Calculated properties

NbRu5Si4 (P4/mmm), (110) surface, 8.2 Å film by TASK → work function 4.5 eV
HfCrP (001) surface (Pnma, #62), 14.9 Å thick by LDA → work function 4.2 eV